crystal, space group, system, functional, work function φ [eV]
YOsIr (110), No. 74, -, r²SCAN, 3.84
TiAl7 (211), No. 225, -, r²SCAN, 4.21
Ca5Al2, Ibam, (121) surface, r²SCAN, 2.53
ScTiPd2Sn2 (110), No. 115, -, LDA, 4.45